According to r²SCAN+rVV10, C12H12Ho2N2O16 [P-1] has an average Bader volume per N atom of 10.5 Å^3, an average Bader volume per H atom of 4.6 Å^3, an average Bader volume per Ho atom of 12.5 Å^3, an average Bader volume per C atom of 5.9 Å^3 and an average Bader volume per O atom of 15.7 Å^3.
At the r²SCAN+rVV10 level, rhombohedral RbCu2SbBr6 [R-3] shows a theoretical Eg of 2.02 eV.
At the r²SCAN level, NbCoRhPd [Pmmm] shows a plasma energy of 3.52 eV, a √⟨v_F²⟩ of 3.96 ×10⁵ m/s, a ρλ of 19.5 ×10⁻¹⁶ Ω m², a min. plasma freq. of 2.61 eV, a largest principal plasma frequency of 4.00 eV and a figure of merit ρλ along the optimal transport axis of 14.0 ×10⁻¹⁶ Ω m².
According to r²SCAN+rVV10, C3H6N6O [P21/c] has an electron effective mass for density of states calculations of 12 m₀, an effective density of states in the conduction band at 300 K of 1e+21 cm⁻³, an energy separation to the next conduction band of 0.00 eV, a density-of-states mass md* for holes of 28 m₀, a NV (300 K) of 3.8e+21 cm⁻³ and an E(VB) − E(VB−1) of 0.00 eV.